Calculated properties

Crystal, Space group, System, Method, Remark, Result
Si-N cleavage reaction in the SiN_x wet etch by aqueous HF (model cluster SiF3-NH2), -, "3 extra explicit H2O, [etchant] = 1 M, associative pathway", DLPNO-CCSD(T)/CBS//B3LYP-D4 plus ωB97M-V/SMD solvation, this method missed its lab check, "Gibbs energy of the fourth transition state relative to the separated reactants (Si-N breaks and 3 H transfers, 25 °C) 3.9 kJ/mol; Gibbs energy of the product complex relative to the separated reactants (25 °C) -92.4 kJ/mol"
rhenium (Re), P6_3/mmc, "Ta diffusing by the vacancy mechanism, on the Re sublattice, in a pair with one Re vacancy", RPBE on r²SCAN geometries, the same calculation in r2SCAN missed its lab check on differences between solutes, activation energy of diffusion with equilibrium vacancies 4.48 eV; activation energy of diffusion at a fixed vacancy concentration 1.35 eV
the reaction C2H6* → 2 CH3* on Ru(0001), -, -, r²SCAN+rVV10//rev-vdW-DF2, the same calculation in rev-vdW-DF2 missed its lab check, activation barrier from the adsorbed reactant 2.05 eV; energy of the transition state relative to the gas-phase reactant 1.67 eV
amorphous SiOCN with 11% H (modelled as Si40O40N18C10H14), -, "reaction Si-C + HF → Si-F + H-C of one molecule with one Si-C bond, at one 1.98 Å bond picked for a low transition state, with the attacked Si bonded to 2 O, 1 N and 1 C, and the leaving C to 2 H and 2 Si at angles of 97°, 109° and 140° to the bond", r²SCAN+rVV10, "barely checked against measurements; the glass is a bond-switching model; probably about 0.2 eV too low, to judge by coupled cluster on molecules", transition-state energy (relative to the free gas and the empty glass) 0.51 eV; activation barrier (from the molecule's lowest state beside the bond) 1.12 eV
bare Cu(111), -, "Br atom (bonded to 3 Cu of the surface) of reacted BBr3 (split into BBr2 (on Cu) and Br (on Cu)), coverage 1.14 per nm²", r²SCAN+rVV10, other products may be lower, shortest bond length Br-Cu (to the surface) 2.49 Å; longest bond length Br-Cu (to the surface) 2.54 Å; height above the adsorbate-free surface's top heavy atom 2.1 Å
adlayer of MoCp on Mo(110), -, 1.75 nm² of surface per periodic cell, rev-vdW-DF2, -, work function (0.6 per nm²) 4.57 eV; mean Bader charge per adsorbate (0.6 per nm²) 0.08 e; work function (1.7 per nm²) 4.01 eV; mean Bader charge per adsorbate (1.7 per nm²) -0.06 e; work function (2.9 per nm²) 3.62 eV; mean Bader charge per adsorbate (2.9 per nm²) -0.46 e
amorphous phase of In-Ga-Zn-O with 3:1:1 cation stoichiometry, -, "O atom (neighbours Ga at 1.82 Å (which has 5 O), Zn at 1.93 Å (4 O), In at 2.11 Å (5 O); 2.78 Å from the defect) at an O vacancy (charge +2; the missing O was bonded to 2 In and 1 Zn; nearest metals In at 2.6 Å, In at 2.6 Å, Zn at 2.9 Å, Ga at 3.1 Å and In at 3.5 Å), broadening width 1 eV, energies corrected to reproduce the experimental peak in ZnO", r²SCAN with half a core hole, not checked against measurements; a learned potential made the glass; includes a lasting rearrangement of the glass, peak cross-section of the O K-edge absorption (1st of 3 peaks) 0.75 Mb; peak cross-section of the O K-edge absorption (2nd of 3 peaks) 1.06 Mb; peak cross-section of the O K-edge absorption (3rd of 3 peaks) 0.62 Mb
"slab model of the orthorhombic Pca21 HfO2 (111) surface (free-standing, 5 cation layers)", -, "polar c axis, coverage of 3 NH3 per 45 Å² on each face", r²SCAN+rVV10, not checked against measurements, mean cation Bader charge in cation layer 1 (counted from the polarization's positive face) 2.63 e; mean cation Bader charge in cation layer 2 (counted from the polarization's positive face) 2.66 e; mean cation Bader charge in cation layer 3 (counted from the polarization's positive face) 2.66 e; mean cation Bader charge in cation layer 4 (counted from the polarization's positive face) 2.66 e; mean cation Bader charge in cation layer 5 (counted from the polarization's positive face) 2.64 e
amorphous phase of In-Ga-Zn-O with 4:2:3 cation stoichiometry, -, "O atom (bonded to 1 In and 1 Ga; to 2 In and 1 Ga without the defect; 3.20 Å from the defect) at an O vacancy (charge 0; the missing O was bonded to 1 In and 2 Ga; nearest metals Ga at 1.5 Å, In at 1.7 Å, Ga at 2.9 Å, In at 3.0 Å and Zn at 3.2 Å)", r²SCAN, such values missed their lab check; a learned potential made the glass, quadrupole coupling C_Q of ¹⁷O 5.19 MHz; field-gradient asymmetry η 0.70
amorphous phase of In-Ga-Zn-O with 5:1:6 cation stoichiometry, -, "In atom (bonded to 5 O and 1 H; to 6 O without the defect; 2.09 Å from the defect) at an O vacancy holding two H (charge +2; as one H on metal and a hydroxyl; the missing O was bonded to 3 In; nearest metals In at 2.0 Å, In at 2.3 Å, In at 2.6 Å, In at 2.9 Å and In at 3.3 Å)", HSE06 on r²SCAN geometries, "such values missed their lab check, which had only other elements; a learned potential made the glass", quadrupole coupling C_Q of ¹¹⁵In -318 MHz
gaseous Ti(NEt2)2, -, name: bis(diethylamido)titanium, ωB97M-V without VV10//ωB97X-D3(BJ), not checked against measurements, mean static electronic polarizability 26.2 Å³
tantalum hemicarbide (Ta2C), P-3m1, "Ru impurity, rich limits from the elemental reference phases or the onset of spontaneous vacancy formation, neglecting secondary compound phases", RPBE on r²SCAN geometries, the same calculation in r2SCAN missed its lab check; this route is in doubt, "equilibrium activation energy of diffusion by Ta vacancies, from its most stable site (Ta-rich) 7.58 eV; equilibrium activation energy of diffusion by Ta vacancies, from its most stable site (C-rich) 6.59 eV"